Calculated properties

With r2SCAN, we obtain for NaPd2Si2 [I4/mmm] a volume per atom of 16.9 Å³/atom. Calculations on RhTaVO6 [P42nm] with r²SCAN+U yield a volume per atom of 10.7 Å³/atom.